Crystal, Space group, Case, Functional, Formation energy [eV]
SrZrN2, R-3m, "neutral Zr-on-Sr antisite, 52-atom cell, from the pure elements", PET-OMat-S (machine-learned potential), -1.6